Computed values

Within HISS, ScAsTe (010) (Pnma) (9.7 Å film) is found to have a theoretical band gap Eg of 0.0 eV.
Within DFT-HSE06, the (110) surface of Ra2CaWO6 (Fm-3m) (12.0 Å film) is found to have an electron affinity χ of 2.2 eV.